First-principles data

gaseous In(Me-amd), name: (N,N'-dimethylacetamidinato)indium
functional: G0W0@ωB97X-D3(BJ)//ωB97X-D3(BJ)
remark: not checked against measurements
ionization energy of occupied level 14, counted from the highest, degenerate levels grouped: 22.6 eV
ionization energy of occupied level 15, counted from the highest, degenerate levels grouped: 23.2 eV
ionization energy of occupied level 16, counted from the highest, degenerate levels grouped: 23.4 eV
ionization energy of occupied level 17, counted from the highest, degenerate levels grouped: 23.5 eV
ionization energy of occupied level 18, counted from the highest, degenerate levels grouped: 26.2 eV
ionization energy of occupied level 19, counted from the highest, degenerate levels grouped: 28.7 eV

gaseous c-C4H3F5, name: 1,1,2,2,3-pentafluorocyclobutane
functional: G0W0@ωB97X-D3(BJ)//ωB97X-D3(BJ)
remark: not checked against measurements
ionization energy of occupied level 14, counted from the highest, degenerate levels grouped: 20.2 eV
ionization energy of occupied level 15, counted from the highest, degenerate levels grouped: 20.4 eV
ionization energy of occupied level 16, counted from the highest, degenerate levels grouped: 21.4 eV
ionization energy of occupied level 17, counted from the highest, degenerate levels grouped: 23.4 eV
ionization energy of occupied level 18, counted from the highest, degenerate levels grouped: 23.6 eV
ionization energy of occupied level 19, counted from the highest, degenerate levels grouped: 28.3 eV

gaseous Sb(NMe2)3, name: tris(dimethylamido)antimony
functional: G0W0@ωB97X-D3(BJ)//ωB97X-D3(BJ)
remark: not checked against measurements
ionization energy of occupied level 14, counted from the highest, degenerate levels grouped: 15.6 eV
ionization energy of occupied level 15, counted from the highest, degenerate levels grouped: 15.7 eV
ionization energy of occupied level 16, counted from the highest, degenerate levels grouped: 17.5 eV
ionization energy of occupied level 17, counted from the highest, degenerate levels grouped: 19.8 eV
ionization energy of occupied level 18, counted from the highest, degenerate levels grouped: 20.7 eV
ionization energy of occupied level 19, counted from the highest, degenerate levels grouped: 22.6 eV

gaseous AlCpMe2, name: (cyclopentadienyl)dimethylaluminium
functional: G0W0@ωB97X-D3(BJ)//ωB97X-D3(BJ)
remark: not checked against measurements
ionization energy of occupied level 14, counted from the highest, degenerate levels grouped: 27.5 eV

gaseous InMe2(OPh), name: dimethyl(phenoxo)indium
functional: G0W0@ωB97X-D3(BJ)//ωB97X-D3(BJ)
remark: not checked against measurements
ionization energy of occupied level 14, counted from the highest, degenerate levels grouped: 18.7 eV
ionization energy of occupied level 15, counted from the highest, degenerate levels grouped: 19.3 eV
ionization energy of occupied level 16, counted from the highest, degenerate levels grouped: 21.9 eV
ionization energy of occupied level 17, counted from the highest, degenerate levels grouped: 22.0 eV
ionization energy of occupied level 18, counted from the highest, degenerate levels grouped: 22.5 eV
ionization energy of occupied level 19, counted from the highest, degenerate levels grouped: 23.1 eV

gaseous InH(NMe2)2, name: bis(dimethylamido)hydridoindium
functional: G0W0@ωB97X-D3(BJ)//ωB97X-D3(BJ)
remark: not checked against measurements
ionization energy of occupied level 14, counted from the highest, degenerate levels grouped: 22.5 eV
ionization energy of occupied level 15, counted from the highest, degenerate levels grouped: 22.6 eV
ionization energy of occupied level 16, counted from the highest, degenerate levels grouped: 24.1 eV
ionization energy of occupied level 17, counted from the highest, degenerate levels grouped: 24.1 eV
ionization energy of occupied level 18, counted from the highest, degenerate levels grouped: 27.1 eV

gaseous SeH(NEt2), name: (diethylamido)hydridoselenium
functional: G0W0@ωB97X-D3(BJ)//ωB97X-D3(BJ)
remark: not checked against measurements
ionization energy of occupied level 14, counted from the highest, degenerate levels grouped: 20.3 eV
ionization energy of occupied level 15, counted from the highest, degenerate levels grouped: 22.0 eV
ionization energy of occupied level 16, counted from the highest, degenerate levels grouped: 23.3 eV
ionization energy of occupied level 17, counted from the highest, degenerate levels grouped: 24.5 eV
ionization energy of occupied level 18, counted from the highest, degenerate levels grouped: 28.2 eV

gaseous GaF3(PMe3), name: trifluoro(trimethylphosphine)gallium
functional: G0W0@ωB97X-D3(BJ)//ωB97X-D3(BJ)
remark: not checked against measurements
ionization energy of occupied level 14, counted from the highest, degenerate levels grouped: 26.3 eV
ionization energy of occupied level 15, counted from the highest, degenerate levels grouped: 34.5 eV

gaseous SnCl3(NEtMe), name: trichloro(ethylmethylamido)tin
functional: G0W0@ωB97X-D3(BJ)//ωB97X-D3(BJ)
remark: not checked against measurements
ionization energy of occupied level 14, counted from the highest, degenerate levels grouped: 20.3 eV
ionization energy of occupied level 15, counted from the highest, degenerate levels grouped: 22.0 eV
ionization energy of occupied level 16, counted from the highest, degenerate levels grouped: 24.6 eV
ionization energy of occupied level 17, counted from the highest, degenerate levels grouped: 24.9 eV
ionization energy of occupied level 18, counted from the highest, degenerate levels grouped: 25.6 eV
ionization energy of occupied level 19, counted from the highest, degenerate levels grouped: 28.1 eV

gaseous ZnEt(SiMe3), name: ethyl(trimethylsilyl)zinc
functional: G0W0@ωB97X-D3(BJ)//ωB97X-D3(BJ)
remark: not checked against measurements
ionization energy of occupied level 14, counted from the highest, degenerate levels grouped: 21.8 eV
ionization energy of occupied level 15, counted from the highest, degenerate levels grouped: 22.7 eV
ionization energy of occupied level 16, counted from the highest, degenerate levels grouped: 23.5 eV

gaseous Mg(NEtMe)2, name: bis(ethylmethylamido)magnesium
functional: G0W0@ωB97X-D3(BJ)//ωB97X-D3(BJ)
remark: not checked against measurements
ionization energy of occupied level 14, counted from the highest, degenerate levels grouped: 24.0 eV
ionization energy of occupied level 15, counted from the highest, degenerate levels grouped: 26.7 eV